{"compound": "a-Si3N4 with an areal density of 4.3 per nm² for NH2 and 4.3 per nm² for NH", "system": "reaction CF3COOH → C2O2F3* + H*, lateral cell area 1.16 nm², under 10 Pa of gas", "method": "transition-state theory on rev-vdW-DF2//r2SCAN+rVV10", "remark": "this method missed its lab check on sticking probabilities; its edge-sharing tetrahedra may be unusually reactive; no saddle was found; one patch of a glass that a learned potential made; the product can fall back, so it assumes a further step that takes 1 s; the slab has a lower form", "log₁₀ of the net reaction rate per surface site (s⁻¹) at 150 °C, side reactions ignored": 1.7, "log₁₀ of the net reaction rate per surface site (s⁻¹) at 250 °C, side reactions ignored": -1.3, "log₁₀ of the net reaction rate per surface site (s⁻¹) at 350 °C, side reactions ignored": -3.3, "log₁₀ of the net reaction rate per surface site (s⁻¹) at 450 °C, side reactions ignored": -4.7}
{"compound": "bare ruthenium(0001)", "system": "reaction [C5H6O2]H* + Ta(NMe2)5 → [C5H6O2]Ta(NMe2)4* + HNMe2 (Ta(NMe2)5 = pentakis(dimethylamido)tantalum) at a full inhibitor layer of acetylacetone (enol) (bound by Hacac → C5H7O2* + ½ H2; 2.5 per nm²), lateral cell area 1.57 nm², under 10 Pa of gas", "method": "transition-state theory on rev-vdW-DF2//r2SCAN+rVV10", "remark": "not checked against measurements; from a constrained structure, not a true saddle; with estimated vibrations", "log₁₀ of the net reaction rate per surface site (s⁻¹) at 150 °C, side reactions ignored": -6.4, "log₁₀ of the net reaction rate per surface site (s⁻¹) at 250 °C, side reactions ignored": -6.5, "log₁₀ of the net reaction rate per surface site (s⁻¹) at 350 °C, side reactions ignored": -6.5}
{"compound": "amorphous SiO2 with 4.1 OH per nm²", "system": "reaction O-H* + AlMe2(OiPr) → O-AlMe(OiPr)* + CH4 (AlMe2(OiPr) = isopropoxodimethylaluminium) at a full inhibitor layer of bis(dimethylamino)dimethylsilane (bound by SiMe2(NMe2)2 + H* → SiC4H12N* + C2H7N; 2.1 per nm²), 1.45 nm² cell, gas at 10 Pa", "method": "transition-state theory on r2SCAN+rVV10", "remark": "not checked against measurements; one patch of a glass that a learned potential made; the slab has a lower form; with estimated vibrations", "log₁₀ of the net reaction rate per surface site (s⁻¹) at 150 °C, side reactions ignored": -1.8, "log₁₀ of the net reaction rate per surface site (s⁻¹) at 250 °C, side reactions ignored": -1.8, "log₁₀ of the net reaction rate per surface site (s⁻¹) at 350 °C, side reactions ignored": -1.9}
{"compound": "amorphous Al2O3 with 7.2 OH per nm²", "system": "reaction O-H* + Hf(NO3)4 → O-Hf(NO3)3* + HNO3, 1.11 nm² cell, gas at 10 Pa", "method": "transition-state theory on r2SCAN+rVV10", "remark": "this method missed its lab check on sticking probabilities; includes a surface proton's move; one patch of a glass that a learned potential made; other bonds change too; the slab has a lower form", "log₁₀ of the net reaction rate per surface site (s⁻¹) at 150 °C, side reactions ignored": -0.7, "log₁₀ of the net reaction rate per surface site (s⁻¹) at 250 °C, side reactions ignored": 2.4, "log₁₀ of the net reaction rate per surface site (s⁻¹) at 350 °C, side reactions ignored": 3.8, "log₁₀ of the net reaction rate per surface site (s⁻¹) at 450 °C, side reactions ignored": 3.9}
{"compound": "bare W(110)", "system": "reaction Ru(tmm)(CO)3 → Ru(tmm)(CO)2* + CO* (Ru(tmm)(CO)3 = tricarbonyl(trimethylenemethane)ruthenium) at a full inhibitor layer of butylphosphonic acid (bound by BuPO3H2 → PC4H10O3* + ½ H2; 5.4 per nm²), 1.48 nm² cell, gas at 10 Pa", "method": "transition-state theory on optB88-vdW//r2SCAN+rVV10", "remark": "not checked against measurements; from a constrained structure, not a true saddle; the final products' energy is unknown; the inhibitors move aside, over an unknown barrier; with estimated vibrations", "log₁₀ of the net reaction rate per surface site (s⁻¹) at 150 °C, side reactions ignored": -99.1, "log₁₀ of the net reaction rate per surface site (s⁻¹) at 250 °C, side reactions ignored": -80.8, "log₁₀ of the net reaction rate per surface site (s⁻¹) at 350 °C, side reactions ignored": -68.3}
{"compound": "amorphous HfO2 with 6.7 OH/nm²", "system": "reaction Hf(NMe2)4 → HfC8H24N4(H)* (in which the surface's O-H bond parts, with what it took from the surface in brackets; Hf(NMe2)4 = tetrakis(dimethylamido)hafnium) at a full inhibitor layer of methanesulfonic acid (bound by MeSO3H + OH* → CH3SO3* + H2O; 4.2 per nm²), lateral cell area 1.19 nm², under 10 Pa of gas", "method": "transition-state theory on optB88-vdW//r2SCAN+rVV10", "remark": "not checked against measurements; a product has no bond to the surface, and might desorb; one patch of a glass that a learned potential made; other bonds change too; the product can fall back, so it assumes a further step that takes 1 s; with estimated vibrations", "log₁₀ of the net reaction rate per surface site (s⁻¹) at 150 °C, side reactions ignored": -13.8, "log₁₀ of the net reaction rate per surface site (s⁻¹) at 250 °C, side reactions ignored": -14.0, "log₁₀ of the net reaction rate per surface site (s⁻¹) at 350 °C, side reactions ignored": -15.1}
{"compound": "amorphous Si2N2O surface model with NH2, OH and NH groups at respective areal densities of 1.7, 3.4 and 3.4 nm⁻²", "system": "reaction O-H* + B2H6 → O-BH2* + BH3* + H2 (with further changes of bonds), lateral cell area 1.18 nm², under 10 Pa of gas", "method": "transition-state theory on rev-vdW-DF2//r2SCAN+rVV10", "remark": "this method missed its lab check on sticking probabilities; a lower path may exist; its edge-sharing tetrahedra may be unusually reactive; one patch of a glass that a learned potential made; other bonds change too; the slab has a lower form", "log₁₀ of the net reaction rate per surface site (s⁻¹) at 150 °C, side reactions ignored": -4.8, "log₁₀ of the net reaction rate per surface site (s⁻¹) at 250 °C, side reactions ignored": -3.7, "log₁₀ of the net reaction rate per surface site (s⁻¹) at 350 °C, side reactions ignored": -2.9, "log₁₀ of the net reaction rate per surface site (s⁻¹) at 450 °C, side reactions ignored": -2.3}
{"compound": "bare copper(111)", "system": "reaction PhCOOH → C7H5O2* + H* (by O-H scission; PhCOOH = benzoic acid), lateral cell area 0.88 nm², under 10 Pa of gas", "method": "transition-state theory on optB88-vdW//r2SCAN+rVV10", "remark": "r2SCAN+rVV10 missed its lab check on sticking probabilities; assumes that the H is carried off", "log₁₀ of the net reaction rate per surface site (s⁻¹) at 150 °C, side reactions ignored": 1.1, "log₁₀ of the net reaction rate per surface site (s⁻¹) at 250 °C, side reactions ignored": 0.8, "log₁₀ of the net reaction rate per surface site (s⁻¹) at 350 °C, side reactions ignored": 0.6, "log₁₀ of the net reaction rate per surface site (s⁻¹) at 450 °C, side reactions ignored": 0.5}